Within an optimally tuned hybrid with spin-orbit coupling, RhTaO4 [I41md] is found to have a computed band gap of 2.3 eV. Ir3Se5I [Cm] was studied in hybrid DFT (HSE06), where its computed band gap equals 0.7 eV. Measurements on AgI (phase not stated) find a band gap of 2.8 eV (298 K). tetragonal AgI [P4/nmm] was studied in r2SCAN+D4, where its computed band gap equals 1.8 eV. Within r2SCAN+U, Sr3BiCrTc3O12 [R3] is found to have a computed band gap of 1.2 eV.